Computed values

Ag2Sb2SeS5 [Cm], at 6 GPa / DFT (PBEsol) / calculated Eg 0.0 eV
ScGaAlN3 [P3m1], [0001]–[11-20] shear strain: +3.6% / DFT (PBEsol) / minimum optical phonon frequency ω_min at the Γ point (imaginary modes negative) 111.5 cm-1 / direction-averaged optical dielectric constant 8.005 / isotropically averaged refractive index n(λ → ∞) 2.829
Li2MnGeSe4 [I-42m], spins up-up-down / hybrid DFT (HSE06) / calculated Eg 2.3 eV
CoNiCuAl2 [P3m1], P = 12 GPa / DFT (r2SCAN) / unit-cell edge length a 3.833 Å / c 4.750 Å / crystal density 6.460 g/cm3 / ⟨dNN⟩ 2.321 Å / shortest center-to-vertex distance in the Cu coordination polyhedron 2.353 Å / distance from copper to the furthest atom in its first coordination sphere 2.725 Å